Calculated properties

LiCrSe2 (lithium chromium selenide) (R-3m), (11-20)-oriented surface, 7.3 Å film; r2SCAN+rVV10; E_vac − E_VBM 4.99 eV
RuPdZnGa intermetallic (F-43m), neutral zinc-on-gallium antisite, 32-atom cell; HSE; N(E) within ~0.4 eV of E_F 0.292 states/eV per atom
SrPb3V2O8 (Amm2); GGA-PBEsol; formation energy per atom -1.98 eV per atom
MgCu2SnSe4 (magnesium copper tin selenide) (Pmn21), cadmium-on-copper substitution, 1 in 8; HSE; substitutional energy 0.42 eV
NbMoN2 (Pmma), neutral Mo vacancy, 32-atom cell; HSE; N(E) within ~0.4 eV of E_F 0.302 states/eV per atom
SrNiAl2 (R3m), (11-20) surface, 8.4 Å film; r²SCAN; surface energy 1.04 J/m²
HgIn2PbBr4 (mercury indium lead bromide) (C2/m); GGA-PBEsol; formation energy per atom -0.73 eV per atom
YZr2Ga (Cmcm), (001) surface, 8.3 Å film; PET-OMAD-S (machine-learned potential); surface energy 1.36 J/m²
Cd2OSe (I-42d), (110)-oriented surface, 7.9 Å film; GGA-PBEsol; surface energy 0.50 J/m²
BaNiGe (barium nickel germanide) (Cmce), (001)-oriented surface, 7.7 Å film; optPBE-vdW; work function Φ 4.07 eV
YbSi3 (ytterbium silicide) (I4/mmm), neutral interstitial hydrogen atom, 64-atom cell, Yb-rich; r2SCAN+D3(BJ); ΔE_f 0.89 eV
PdNi4Cu4 intermetallic (I4/mmm), (001)-oriented surface, 7.1 Å film; HSEsol; theoretical bandgap energy 0.00 eV